| Formula | Symmetry | Case | Theory | Result |
|---|---|---|---|---|
| ordered LaCo<sub>2</sub>In<sub>0.5</sub>Ga<sub>1.5</sub> | P-4m2 | +1% strain applied along the [001] axis | DFT (r2SCAN) | atomic volume 18 Å³/atom |
| NiGaSi<sub>2</sub>O<sub>6</sub> | R3 | R3 site ordering, fraction of unlike pairs = 23% | vdW-DF2 | magnetization M 0.2 μ_B/atom |